Calculated properties

According to SOGGA, the (001) surface of Rh2Sn (space group Pnma) (4.0 Å film) has a density of states within about 0.2 eV of the Fermi level of 1.600 states/eV per atom.
According to r²SCAN+SOC, the (100) surface of SrCuGaN (space group P4/nmm) (15.0 Å film) has a density of states within about 0.2 eV of the Fermi level of 0.322 states/eV per atom.
At the HSEsol level, InAuCo (space group P3m1, trigonal) shows a density of states within about 0.2 eV of the Fermi level of 0.252 states/eV per atom, a spin polarisation near the Fermi level of -21.40 % and a largest spin moment on one atom of 1.946 μB.
According to GGA-PBEsol, RhIr₅(110) surface (space group Amm2, orthorhombic) (3.5 Å film) has a density of states within about 0.2 eV of the Fermi level of 1.530 states/eV per atom.
At the GGA-PBEsol level, Ag3In2Sn2 (space group C2/m) shows a density of states within about 0.2 eV of the Fermi level of 0.323 states/eV per atom, a shear modulus (Hill average) of 10.12 GPa, a Young's modulus (Hill average) of 28.81 GPa, a Poisson's ratio (Hill average) of 0.424, a longitudinal speed of sound in a polycrystal of 3.024 km/s and a transverse speed of sound in a polycrystal of 1.099 km/s.
At the GGA-PBEsol level, GaNi₈Pt₂(110) surface (space group C2/m, monoclinic) (3.5 Å film) shows a density of states within about 0.2 eV of the Fermi level of 1.668 states/eV per atom, a spin polarisation near the Fermi level of -69.38 % and a largest spin moment on one atom of 0.728 μB.
According to GGA-PBEsol, FeMnSi(101̄0) surface (space group P6̄2m, hexagonal) (5.5 Å film) has a density of states within about 0.2 eV of the Fermi level of 0.863 states/eV per atom, a spin polarisation near the Fermi level of -32.31 % and a largest spin moment on one atom of 3.189 μB.
At the HSE level, Zn₅Au(010) surface (space group P2₁/m, monoclinic) (8.0 Å film) shows a density of states within about 0.2 eV of the Fermi level of 0.224 states/eV per atom.
At the HSE level, Pd₂MgCa₂(100) surface (space group Immm, orthorhombic) (8.6 Å film) shows a density of states within about 0.2 eV of the Fermi level of 0.396 states/eV per atom.
According to GGA-PBEsol, the (001) surface of MgGaAs (space group C2) (15.0 Å film) has a density of states within about 0.2 eV of the Fermi level of 0.053 states/eV per atom.
At the HSE level, VNb₂Ta₃C₆(010) surface (space group C2/m, monoclinic) (4.7 Å film) shows a density of states within about 0.2 eV of the Fermi level of 0.385 states/eV per atom.
At the HSE level, TiZrHf₂N₂ (space group Amm2, orthorhombic) shows a density of states within about 0.2 eV of the Fermi level of 0.331 states/eV per atom.
At the r²SCAN+rVV10 level, CoSnGe(110) surface (space group F4̄3m, cubic) (18.7 Å film) (remark: doubtful: the k-mesh, or the interpolation on it, may be too coarse) shows a density of states within about 0.2 eV of the Fermi level of 0.576 states/eV per atom.
According to PBEsol+SOC, UCoAl (space group P-62m) (remark: doubtful: the run may have ended in a false, metastable or unconverged electronic or spin state) has a density of states within about 0.2 eV of the Fermi level of 1.888 states/eV per atom and a largest spin moment on one atom of 0.004 μB.
At the GGA-PBEsol level, a (001) film of Al₄NiSc₂Si₂ (about 9 Å thick (on the ordered crystal's own axes)) shows a density of states within about 0.2 eV of the Fermi level of 0.641 states/eV per atom.
At the LDA level, a sheet of ReOF₂ (space group C2/m, monoclinic) (2 layers) shows a density of states within about 0.2 eV of the Fermi level of 0.202 states/eV per atom.
According to HISS+SOC, the (100) surface of Ti2Pt2Pd (space group P4/mbm) (14.6 Å film) has a density of states within about 0.2 eV of the Fermi level of 0.343 states/eV per atom.
At the GGA-PBEsol level, In₅Hf₂(100) surface (space group P4/mbm, tetragonal) (10.2 Å film) shows a density of states within about 0.2 eV of the Fermi level of 0.733 states/eV per atom.
At the r²SCAN+rVV10 level, Cr₃C(001) surface (space group Pnma, orthorhombic) (4.5 Å film) shows a density of states within about 0.2 eV of the Fermi level of 0.671 states/eV per atom.
At the r²SCAN+D3(BJ)-ATM level, the (010) surface of Sr2Cu (space group C2/m) (4.3 Å film) (remark: doubtful) shows a density of states within about 0.2 eV of the Fermi level of 0.753 states/eV per atom.
According to GGA-PBEsol, a (010) film of Sn₆Mg₅Ca (about 14 Å thick ({110} on the underlying tetragonal axes), with Li for the outermost Mg) (remark: doubtful) has a density of states within about 0.2 eV of the Fermi level of 0.357 states/eV per atom.
At the HSE level, PdHfSi₂(010) surface (space group Pmc2₁, orthorhombic) (7.0 Å film) shows a density of states within about 0.2 eV of the Fermi level of 0.460 states/eV per atom.
According to GGA-PBEsol, the (100) surface of SrMnSi (space group P4/nmm) (7.9 Å film) has a density of states within about 0.2 eV of the Fermi level of 0.587 states/eV per atom, a spin polarisation near the Fermi level of 19.81 % and a largest spin moment on one atom of 2.135 μB.
According to HSE, Pd₃MoHf₄(110) surface (space group P4/mmm, tetragonal) (9.2 Å film) has a density of states within about 0.2 eV of the Fermi level of 0.626 states/eV per atom.